Task: estimate the PBE+rVV10L result for monoclinic IrPdNi₂Si₂Ge₂ in Pm (ε_biax = +1.5% in the (001) plane).
Answer: average DOS within approximately ±0.2 eV of the Fermi level 0.305 states/eV per atom